Simulation summary

According to r2SCAN with HSE06's shift, glassy Al0.49Zr0.24Sr0.21Hf0.06O1.545 (remark: a learned potential made the glass) has a calculated optical band gap (Tauc) of 5.47 eV and a refractive index (633 nm) of 1.834.

At the r2SCAN with HSE06's shift level, glassy Hf0.27Ta0.27Zr0.24La0.22O2.025 (remark: a learned potential made the glass) shows a calculated optical band gap (Tauc) of 5.00 eV and a refractive index (633 nm) of 2.106.

According to r2SCAN with HSE06's shift, glassy Ge0.32Se0.68 (remark: a learned potential made the glass; this method failed a lab check: Tauc gap, between like materials) has a calculated optical band gap (Tauc) of 1.36 eV.

According to r2SCAN with HSE06's shift, glassy Al0.54Mg0.23Si0.23O1.5 (remark: a learned potential made the glass) has a calculated optical band gap (Tauc) of 5.67 eV and a refractive index (633 nm) of 1.627.

At the r2SCAN with HSE06's shift level, glassy Hf0.55Nb0.39La0.06O2.165 (remark: a learned potential made the glass) shows a calculated optical band gap (Tauc) of 4.36 eV and a refractive index (633 nm) of 2.143.

According to r2SCAN with HSE06's shift, amorphous Ge48Te36Se16 (remark: a learned potential made the glass; this method failed a lab check: Tauc gap, between like materials) has a calculated optical band gap (Tauc) of 0.453 eV.

At the r2SCAN with HSE06's shift level, amorphous Zr61La24Si15 oxide (remark: a learned potential made the glass) shows a calculated optical band gap (Tauc) of 5.36 eV and a refractive index (633 nm) of 2.030.

At the r2SCAN with HSE06's shift level, glassy Ta0.77Ti0.17Nb0.06O2.415 (remark: a learned potential made the glass) shows a calculated optical band gap (Tauc) of 4.50 eV and a refractive index (633 nm) of 2.140.

According to r2SCAN with HSE06's shift, glassy Hf0.51Ta0.36Al0.13O2.115 (remark: a learned potential made the glass) has a calculated optical band gap (Tauc) of 4.79 eV and a refractive index (633 nm) of 2.072.

According to r2SCAN with HSE06's shift, glassy In0.07Sb0.3Te0.63 (remark: a learned potential made the glass; this method failed a lab check: Tauc gap, between like materials) has a calculated optical band gap (Tauc) of 0.736 eV.

At the r2SCAN with HSE06's shift level, glassy Nb0.28W0.22Te0.5O2.36 (remark: a learned potential made the glass) shows a calculated optical band gap (Tauc) of 3.56 eV and a refractive index (633 nm) of 2.170.

At the r2SCAN with HSE06's shift level, glassy Si0.62B0.21Al0.17O1.81 (remark: a learned potential made the glass) shows a calculated optical band gap (Tauc) of 7.14 eV and a refractive index (633 nm) of 1.484.